Compound & Symmetry & System & Theory & Result \\
\hline
Sc2ZnSnO6 & R3 & -2% uniaxial strain along [0001] & DD-r2SCANH & calculated min. direct gap 5.908 eV \\
Zr$_{2}$VMo$_{3}$N$_{6}$ & No. 149 & - & HSE06 & volume 10 Å3/atom \\